First-principles data

FeSi-type PtAl, Si-for-Al substitution, 1 in 16 by r²SCAN -> DOS within ~0.4 eV of EF 0.106 states/eV per atom
Ca₄Au₂Ge (R3̄m, no. 166), Na-for-Ca substitution (5-fold site), 6.25% Na by GGA-PBEsol -> DOS within ~0.4 eV of EF 0.369 states/eV per atom
Ta₅Si₃N (P6₃/mcm, no. 193), vanadium-for-Ta substitution (17-fold site), 10% V by SCAN+rVV10 -> DOS within ~0.4 eV of EF 0.393 states/eV per atom
Pt4NiAu (P4/mmm), neutral Pt vacancy (next to 4 Ni and 8 Pt), 24-atom cell by DFT-LDA -> DOS within ~0.4 eV of EF 1.351 states/eV per atom, electron spin polarization in an energy window around EF -9.05 %, net spin magnetic moment per cell 2.599 Bohr magnetons, maximum site-projected spin moment 0.388 Bohr magnetons
LaTi₂Ir₂ (I4/mmm, no. 139), neutral Ti vacancy defect, 25-atom cell by r²SCAN -> DOS within ~0.4 eV of EF 0.873 states/eV per atom
Cs₃Bi₂ (C2/c, no. 15) by HSE12s+SOC -> DOS within ~0.4 eV of EF 0.492 states/eV per atom
VCr2AlB4 (Pmmm), W substituting for Cr, 1 in 8 by r²SCAN -> DOS within ~0.4 eV of EF 0.355 states/eV per atom
CoAuSn₆ (R3̄, no. 148), Ag-for-Au substitution, 1 in 4 by r²SCAN+SOC -> DOS within ~0.4 eV of EF 0.487 states/eV per atom